{"formula": "SnMoS2Se2", "sg": "P3m1", "case": "+1.6% biaxial strain in the (0001) plane", "xc": "PBE+D3(BJ)", "density of states within about 0.2 eV of the Fermi energy [states/eV per atom]": 0.215, "strain energy [meV per atom]": 4.965, "mean in-plane stress σ∥ (positive = tensile) [GPa]": 2.478}
{"formula": "HfZr2CrN4", "sg": "C2/m, no. 12", "xc": "PET-OMat-S (machine-learned potential)", "frequency of the lowest Γ-point optical mode (negative values denote imaginary frequencies) [cm-1]": 86.16}